Computed values

formula & space group & system & functional & result \\
\hline
MnCoS₃ & P2₁/m, monoclinic & (1 0 0)-oriented surface, 11.3 Å slab & hybrid DFT (HSE06) & theoretical band gap 0.00 eV \\
Zn₂Hg₂Se₃Te & P-4m2, tetragonal & Fᵢ⁰ center, 32 atoms per supercell & N12 & theoretical gap between the highest occupied and lowest unoccupied levels 0.000 eV \\